Crystal  Space group  System  Theory  Calculated largest energy gap near the Fermi level [eV]  Calculated energy gap between occupied and unoccupied states [eV]
Hf2TiGeO8  P2/m  -  DD-RSH-CAM  5.134  5.134
Ba3F3N  P21/m, No. 11  arsenic on the nitrogen site, substituted fraction x = 1/4  optB88-vdW  1.297  1.297